* Al2Ga2P2AsSb (P-4), 2 + 2 superlattice: PET-OMat-S (machine-learned potential) E_f -0.37 eV/atom
* Sn2Si3Ge3 (P21), 2 + 2 superlattice: SevenNet-l3i5 (machine-learned potential) E_f 0.07 eV/atom
* orthorhombic Fe₂MnCoPd₂Ni₂ (Pmmm), superlattice with a 1 + 1 repeat: DFT (LDA) (remark: doubtful: it includes the strain energy of another functional's geometry) E_f 0.08 eV/atom
* trigonal MnCdSn₂N₂P₂ (P3m1), superlattice with a 1 + 1 repeat: DFT (PBEsol) E_f 0.21 eV/atom
* CdB (P63/mmc): PET-OMat-S (machine-learned potential) E_f 0.53 eV/atom
* orthorhombic ordered PdGe₀.₅Si₀.₅ (Pmn2₁): DFT (PBE) E_f -0.49 eV/atom
* hexagonal HfNbC₂ (P6̄m2): MACE-MPA-0 (machine-learned potential) E_f -0.56 eV/atom
* orthorhombic HfZr₃C₂N₂ (Cmmm), superlattice with a 1 + 1 repeat: DFT (LDA) (remark: doubtful: it includes the strain energy of another functional's geometry) E_f -1.60 eV/atom
* tetragonal chromium disulfide (I4̄2d): DFT (LDA) (remark: doubtful: it includes the strain energy of another functional's geometry) E_f -0.31 eV/atom
* orthorhombic MnCoPtNi (Pmmm): DFT (LDA) (remark: doubtful: it includes the strain energy of another functional's geometry) E_f 0.01 eV/atom
* AlGaB2P4 (P3m1), 1 + 1 superlattice: DFT (PBEsol) E_f -0.17 eV/atom
* orthorhombic Ta₂Nb₂C₂TeS (Pmn2₁), superlattice with a 2 + 2 repeat: DFT (PBEsol) (remark: doubtful: it includes the strain energy of another functional's geometry) E_f -0.34 eV/atom
* monoclinic HfTiCN (C2/m), superlattice with a 1 + 1 repeat: PET-OMat-S (machine-learned potential) E_f -1.39 eV/atom
* tetragonal Eu₄SeSTe₂ (P4/mmm), superlattice with a 1 + 1 repeat: DFT (PBEsol) E_f -1.86 eV/atom
* hexagonal TiMoS₄ (P6̄m2): rev-vdW-DF2 E_f -1.17 eV/atom
* hexagonal ScInGa₂O₆ (P6̄m2), superlattice with a 2 + 2 repeat: WC E_f -2.26 eV/atom
* rhombohedral Al₂LaYO₆ (R32), superlattice with a 1 + 1 repeat: DFT (r2SCAN) (remark: doubtful: it includes the strain energy of another functional's geometry) E_f -3.58 eV/atom
* alpha-nickel(II) sulfide (P6₃/mmc): RPBE E_f -0.20 eV/atom; vs lab value: formation enthalpy -92.8 kJ/mol, or -0.481 eV/atom (NiAs type, 298 K)
* KTlTeCl6 (F-43m), 1 + 1 superlattice: DFT (LDA) E_f -1.21 eV/atom
* monoclinic ZrSeTe (C2/m): r2SCAN+D3(BJ)-ATM (remark: doubtful: it includes the strain energy of another functional's geometry) E_f -1.30 eV/atom
* Ni3S2 (R32): DFT (PBEsol) E_f -0.47 eV/atom; vs lab value: formation enthalpy -216.3 kJ/mol (heazlewoodite, 298.15 K)
* monoclinic Fe₂MnCoB₄ (Pm), superlattice with a 2 + 2 repeat: PET-OMat-S (machine-learned potential) E_f -0.40 eV/atom
* tetragonal Zn₃SSe₂ (I4̄m2): TPSS (remark: doubtful: it includes the strain energy of another functional's geometry) E_f -0.70 eV/atom
* orthorhombic Ti₂W₂CN (Imm2): revTPSS (remark: doubtful: it includes the strain energy of another functional's geometry) E_f -0.57 eV/atom